Computed values

α-Al2O3 [R-3c], vacancy of Al next to interstitial H, charge -1, spin 1/2, about C1 symmetry, nucleus: Al with 6 O at 1.84 to 1.99 Å, 1.87 Å from the atom with the most spin by HSE06 → e²qQ/h of ²⁷Al -1.94 MHz, asymmetry parameter of the electric-field-gradient (EFG) tensor 0.39, Voronoi spin population of the atom -0.004 electrons, s-projected spin magnetization within the atom's PAW sphere -0.002 electrons, l = 1 component of the spin population in the atom's PAW sphere -0.004 electrons